ZrNbTa2Ge2 (space group P4mm, #99) was studied in rSCAN, where its average DOS within approximately ±0.2 eV of the Fermi level equals 0.406 states/eV per atom.
Within v2-sregTM, CrWMn2Rh12 (space group I4/mmm, #139) is found to have a total magnetic moment per atom of 0.48 μ_B/atom.
Within r2SCAN, Ca5Tl4Sn (space group P4/mmm) (remark: doubtful: the k-mesh, or the interpolation on it, may be too coarse) is found to have a lattice constant a of 3.868 Å and a lattice parameter c of 19.14 Å.
V4Mo3 (space group R-3m, #166) was studied in r2SCAN, where its average DOS within approximately ±0.2 eV of the Fermi level equals 0.890 states/eV per atom.